First-principles data

interstitial O in amorphous In-Zn oxide (In:Zn = 1:3), at a site where it rests at charge 0 as a peroxide ion, with O bonded to Zn at 1.98 Å, Zn at 2.04 Å, Zn at 2.42 Å, and O bonded to Zn at 1.98 Å, Zn at 2.04 Å, Fermi level at the conduction band minimum, against ½O2 by DFT-r2SCAN (remark: a learned potential made the glass; not checked against measurements, and a related check on crystals missed; a single hole may be bound too weakly; one site in one model) → formation energy (charge -1) 0.45 eV
Al(N(CH3)2)F adsorbed on Al/Ir-terminated IrAl(110) by RPBE//rev-vdW-DF2 (remark: the same calculation in rev-vdW-DF2 missed its lab check) → formation energy (against Al(s), CH4(g), NH3(g), HF(g) and H2(g)) -0.85 eV
oxygen interstitial (O_i) in amorphous Ga-Zn oxide with Ga:Zn = 1:2, Fermi energy at the conduction band edge, ½O2 reference, site relaxing to an O–O peroxide dimer in the 0 charge state, with Ga at 1.90 Å and Zn at 2.08 Å on one end, two Zn at 1.92 and 1.98 Å on the other by HSE06 (relaxed in HSE06) (remark: a learned potential made the glass; not checked against measurements, and a related check on crystals missed; one site in one model; a lower form of another sort isn't counted) → formation energy (charge -1) -0.12 eV
near-interface oxygen vacancy in a-Al2O3/a-InGaZn4O7, layer: amorphous Al2O3, distance from interface 1: 0.1 Å, bonded atoms: 2 Al + 2 Zn, Fermi level: VBM of a-InGaZn4O7, reference: O2 molecules by DFT-r2SCAN (remark: one site in one model; not checked against measurements) → formation energy (charge +1) 3.85 eV
BH2 adsorbed on W(110) by rev-vdW-DF2 (remark: this method missed its lab check) → formation energy (against BH3(g) and H2(g)) -2.65 eV
CC(C)O adsorbed on Mo(321) by RPBE//rev-vdW-DF2 (remark: the same calculation in rev-vdW-DF2 missed its lab check) → formation energy (against CH4(g), H2O(g) and H2(g)) 4.14 eV
CH3CH(CH3)NCHCNCH(CH3)CH3 adsorbed on Si-terminated CoSi2(111) by r2SCAN+rVV10//rev-vdW-DF2 (remark: the same calculation in rev-vdW-DF2 missed its lab check) → formation energy (against CH4(g), NH3(g) and H2(g)) 6.67 eV
interstitial O2 in an amorphous In–Ga–Zn oxide with atomic ratio In:Ga:Zn = 1:2:1, at the edge of a void, where it stays an S = 1 O2 molecule at net charge 0, neither O attached to a metal, electron chemical potential at the CBM, O2 gas reservoir by DFT-r2SCAN (remark: a learned potential made the glass; not checked against measurements, and a related check on crystals missed; without dispersion; one site in one model) → formation energy (charge 0) 0.27 eV, formation energy (charge -1) -0.25 eV
SiH2* on Pt(111) by optB88-vdW//rev-vdW-DF2 (remark: the same calculation in rev-vdW-DF2 missed its lab check) → formation energy (against SiH4(g) and H2(g)) -1.78 eV
SiN on the Si-terminated (10-12) surface of TaSi2 by optB88-vdW//rev-vdW-DF2 (remark: the same calculation in rev-vdW-DF2 missed its lab check) → formation energy (against NH3(g), SiH4(g) and H2(g)) -1.17 eV
CH3CCHCCH surface species on ScSi(010) with Sc and Si in the topmost layer (axis lengths c < a < b) by r2SCAN+rVV10//rev-vdW-DF2 (remark: the same calculation in rev-vdW-DF2 missed its lab check) → formation energy (against CH4(g) and H2(g)) 5.96 eV
adsorbed Ti(NH3)Cl4 on N/Ti-terminated TiN(100) by RPBE//rev-vdW-DF2 (remark: the same calculation in rev-vdW-DF2 missed its lab check) → formation energy (against Ti(s), HCl(g), NH3(g) and H2(g)) -7.32 eV